crystal; space group; case; method; remark; E_vac − E_VBM [eV]
ZnMoO4; -; Cd substituting for Zn in a sheet, 1 in 6; HSE; doubtful; 8.64
TlNO2; P3121; (10-10) surface, 6.4 Å film; HSE; -; 5.94
AgCd2GaO4; I-42m, no. 121; (100) surface, film 5.1 angstroms in thickness; r2SCAN+D3(BJ); -; 6.41
CuC3NH4I; P-1, no. 2; two-dimensional (2D) nanosheet, 1-layer slab; DFT-LDA; -; 4.58
ordered Sb2SSe0.5Te1.5; Cm, no. 8; two-dimensional (2D) nanosheet, 1-layer slab; rVV10; doubtful; 6.08
BiSbS3; C2/m, no. 12; two-dimensional (2D) nanosheet, 2 ML; PBEsol+D3(BJ); -; 5.94
ordered In0.5Ga0.5As; -; film, in (110) orientation,, ~8 Å thick, outermost As replaced by Sb; MS0; -; 4.50
ordered Cd0.4Zn0.6S; C2, no. 5; (100) surface, film 13.2 angstroms in thickness; r²SCAN; -; 5.86
LaAuS2; C2/m; (010) surface, 6.9 Å film; HSE03; -; 5.22
ordered In0.2Al0.8As0.6Sb0.4; Cm, no. 8; (010) surface, film 4.2 angstroms in thickness; HSE; -; 5.75
LiCrBr4; -; two-dimensional (2D) nanosheet; HISS; -; 7.88
SnHgS2; P-3m1, no. 164; (10-10) surface, film 12.6 angstroms in thickness; r2SCAN+D3(BJ)-ATM; -; 5.49
Ga4BP4Sb; -; film, in (11-20) orientation,, roughly 8 angstroms thick, using the ordered phase's crystallographic axes; WC; -; 4.75
Na2PtSe2; Cmc2_1, no. 36; (100) surface, film 3.7 angstroms in thickness; HSE; -; 4.64
β-TeI; -; two-dimensional (2D) nanosheet, 2 ML; DFT-LDA; -; 5.67
RbAuCdS2; Pcca, no. 54; (001) surface, film 10.4 angstroms in thickness; HSE; -; 4.04